DFT results

Compound  Symmetry  Case  Functional  DOS within ~0.4 eV of E_F [states/eV per atom]
CdSnTe3  R3m  Sb substituting for Sn, 25% Sb  WC  0.580
Ta4CP3  Pm-3m  -  DFT-LDA  0.549
Hf2ZrCN2  P3m1  -  DFT-LDA  0.282
tungsten molybdenum nitride WMo3N4  P-3m1  V_W^{×} center, 32-atom host supercell  GGA-PBE  0.396
tantalum molybdenum sulfide TaMoS4  -  P_S center (next to 1 Mo and 2 Ta) in a sheet, doped with 12.5% phosphorus  LDA (VWN)  0.573
Ti-Ta-Nb-Al compound Ti2TaNbAl12  Pmmm  V_Al^{×} center (site 1 of 6), 32-atom host supercell  rSCAN  0.415
tantalum tungsten molybdenum silicide TaW2MoSi8  P2/m  V_Si^{×} center (next to 1 Mo, 5 Si, 2 Ta and 2 W), 24-atom host supercell  GGA-PBE  0.374
rock-salt lanthanum monoarsenide  -  -  rSCAN  0.090